First-principles data

- orthorhombic K2BaCuN6O12 in Fmmm, No. 69, neutral K vacancy, 44-site supercell, all Δμ = 0 relative to the elemental phases: PET-OMat-S (machine-learned potential) (remark: doubtful) defect formation energy 3.18 eV
- monoclinic SiS2 in P21/c, No. 14, Sb-on-Si substitution, 1 out of 12: r2SCAN+D4 (remark: doubtful: it includes the strain energy of another functional's geometry) substitution energy 2.65 eV
- Hf3Zr3C2N4 in P3m1, neutral Zr vacancy (site 1 of 3), 36-atom cell: vdW-DF3-opt1 density of states within about 0.4 eV of the Fermi level 0.249 states/eV per atom
- γ-Nb4N3, Ta-on-Nb substitution (5-fold site), 1 out of 20: HSE06 hybrid DFT (remark: doubtful: it includes the strain energy of another functional's geometry) substitution energy 0.09 eV